DFT results

When a surface Ti atom (bonded to 5 O, and to F of the adsorbate; 0.8 Å below the adsorbate-free surface's top heavy atom) beside intact adsorbed BF3 on bare anatase TiO2(101) (coverage 0.86 per nm²) is calculated with PBEsol ΔSCF on r2SCAN+rVV10 geometries (remark: its lab check passed, but had no case like this; less sure for a transition metal in a compound), the Ti 2p3/2 core-level shift with respect to the substrate line is 0.21 eV.
When a surface Ti atom (bonded to 5 N and H, and to Si of the adsorbate; 0.1 Å below the adsorbate-free surface's top heavy atom) beside the adsorbed product of the step SiH3(NiPr2) → SiH3* + NiPr2* on bare TiN(100) surface (adsorption density 0.86 nm⁻²) is calculated with PBEsol ΔSCF on r2SCAN+rVV10 geometries (remark: its lab check passed, but had no case like this; the product may have lower forms), the Ti 2p3/2 core-level shift with respect to the substrate line is 0.09 eV.
When a Ti atom (bonded to 4 Cl, and to Ge of the surface) of intact adsorbed TiCl4 on bare Ge(100) slab with p(2×2) dimer buckling (adsorption density 0.78 nm⁻²) is calculated with PBEsol ΔSCF on r2SCAN+rVV10 geometries (remark: not checked against measurements; less sure, as electrons probably drifted into a level that the hole pulls down; less sure for a transition metal in a compound), the XPS chemical shift of Ti 2p3/2 vs. Ti bonded to 4 Cl in TiCl4(g) is -3.87 eV.
When a Ti atom (in I3Ti; bonded to 3 I, and to 4 Si and 3 Co of the surface) of reacted TiI4 (split into I3Ti (on Co and Si) and I (on Co and Si)) on clean Si-Co-Si trilayer-terminated CoSi2(111) (adsorption density 0.91 nm⁻²) is calculated with RPBE ΔSCF on r2SCAN+rVV10 geometries (remark: not checked against measurements; other products may be lower; less sure for a transition metal in a compound), the core-level Ti 2p3/2 binding-energy shift (relative to Ti bonded to 4 I in gaseous titanium tetraiodide, after adding the adsorbate-free surface's work function) is -3.47 eV.
We ran r2SCAN ΔSCF on r2SCAN+rVV10 geometries on a surface Ti atom (bonded to 8 Si, and to Cl and Sn of the adsorbate; level with the adsorbate-free surface's top heavy atom; one of 2 alike) beside reacted SnCl4 (split into Cl2Sn (on Si and Ti) and 2 × Cl (on Ti)) on clean (001) face of TiSi2 in the C54 structure (adsorption density 0.64 nm⁻²) (remark: its lab check passed, but had no case like this; the thin slab distorts; the surface is metastable, as it has a lower form; other products may be lower) and found that its Ti 2p3/2 core-level shift with respect to the substrate line is 0.80 eV, its initial-state component of the Ti 2p3/2 binding energy shift with respect to the substrate line is 1.15 eV and its ΔBE_final(Ti 2p3/2) vs. substrate peak is -0.35 eV.
When a Ti atom (bonded to 4 N, and to As of the surface) of intact adsorbed Ti(NMe2)4 on bare GaAs(110) surface (adsorption density 0.74 nm⁻²) is calculated with r2SCAN ΔSCF on r2SCAN+rVV10 geometries (remark: not checked against measurements; less sure, as electrons probably drifted into a level that the hole pulls down; less sure for a transition metal in a compound), the core-level Ti 2p3/2 binding-energy shift (relative to Ti bonded to 4 N in gaseous Ti(NMe2)4) is 0.55 eV and the final-state (screening) part of the Ti 2p3/2 shift (relative to Ti bonded to 4 N in gaseous Ti(NMe2)4) is -2.04 eV.